| formula | symmetry | system | theory | remark | quadrupole coupling eQVzz/h of ¹⁴N [MHz] | net spin on the atom (in its Voronoi cell) [electrons] |
|---|---|---|---|---|---|---|
| β-Si3N4 | P63/m | Ge on N's site, charge 0, spin 1/2, on the N site with 3 Si at a mean 1.73 Å, about C3h symmetry, nucleus: N with 3 Si at 1.71 to 1.74 Å, 3.04 Å from the atom with the most spin, mean of 6 alike | r2SCAN on HSE06 geometries | this charge is never the stable one | -2.11 | 0.017 |